First-principles data

- the reaction Ru(EtCp)2* + O* → Ru(cyclo[C(CHCH3)CHCHCHCH])(EtCp)* + OH* on Ru(10-11): RPBE//rev-vdW-DF2 (remark: this method puts whole depositions too far uphill) surface reaction energy ΔE, each adsorbate in its own cell -1.00 eV